orthorhombic MgCd2O3 (space group Immm) by r2SCAN meta-GGA → computed Eg 0.91 eV